DFT results

zinc-blende SiGe [No. 216], vacancy-C pair (VGe–CSi), chemically ordered alloy; hybrid DFT (HSE06) (remark: C_Si–v_Ge(0) can rearrange into a lower defect; C_Si–v_Ge(-1) can rearrange into a lower defect); acceptor level (0/−1) above E_v 0.43 eV; acceptor level (0/−1) below E_c 0.66 eV
schafarzikite-type MgSb2O4, Sn on the Sb site (SnSb); hybrid DFT (HSE06) (remark: further charges may be stable); acceptor level (0/−1) above E_v 1.36 eV; acceptor level (0/−1) below E_c 2.07 eV
LiTa3O8 [C2/c], Mg on Li's site; r2SCAN with HSE06 band edges (remark: further charges may be stable); zero-phonon line for hole capture in charge state 0 4.68 eV
Fe1 Ir1 O6 Zn1(10-10) surface [No. 163], terminated by FeO2 (out of FeIrO4), with IrO2 (out of FeIrO4) and Zn2O4 beneath, from the bulk band edges; DFT (r2SCAN); E_vac − E_VBM 6.34 eV
NiMnxRh1−xF6 (x = 0.5) [No. 148], randomly mixed alloy; r2SCAN+U; average volume per atom 11.7 A^3/atom
Na3As-type Rb3Sb, Sn on the Sb site (SnSb); r2SCAN+rVV10 with HSE06 band edges; donor level (+1/0) above E_v 0.26 eV; donor level (+1/0) below E_c 0.39 eV
In1 Pd5 Se1(100) surface [No. 123], Pd2In-terminated, with Pd3Se beneath; DFT (r2SCAN); work function 4.22 eV
CuIn2PS2 [I-4m2], (100) surface, ending in CuIn2PS2 over CuIn2PS2; DFT (r2SCAN); out-of-plane displacement of outer copper atoms (positive away from the slab centre) -0.53 angstrom; out-of-plane displacement of outer indium atoms (positive away from the slab centre) -0.46 angstrom; out-of-plane displacement of outer phosphorus atoms (positive away from the slab centre) 0.34 angstrom
As2 La4 O3 S6(100) surface [No. 45], AsS-terminated, with S, S and La beneath; DFT (r2SCAN); E − E_VBM of occupied surface states 0.33 eV; directionally averaged tensile surface stress 0.2 N/m
Mg1 S4 Zn3 [No. 215], S-on-Zn antisite defect (SZn); hybrid DFT (HSE06); double donor level (+2/+1) above E_v 0.12 eV; double donor level (+2/+1) below E_c 3.45 eV; donor level (+1/0) above E_v 0.81 eV; donor level (+1/0) below E_c 2.76 eV; acceptor level (0/−1) above E_v 2.15 eV; acceptor level (0/−1) below E_c 1.42 eV
VxGe1−xO2 (x = 0.25) [No. 136], randomly mixed alloy; r2SCAN+U; average volume per atom 9.4 A^3/atom
monoclinic ZrO2 [No. 14], Nb-C pair (NbZr–CO); DFT (r2SCAN); minimum energy found with respect to the nearest pair for charge -1 and defect–defect distance 3.88 Å 0.97 eV; minimum energy found with respect to the nearest pair for charge -1 and defect–defect distance 4.05 Å 1.01 eV; minimum energy found with respect to the nearest pair for charge -1 and defect–defect distance 4.27 Å 1.01 eV; minimum energy found with respect to the nearest pair for charge -1 and defect–defect distance 4.4 Å 1.06 eV; minimum energy found with respect to the nearest pair for charge -1 and defect–defect distance 4.47 Å 0.99 eV; minimum energy found with respect to the nearest pair for charge -1 and defect–defect distance 4.52 Å 0.86 eV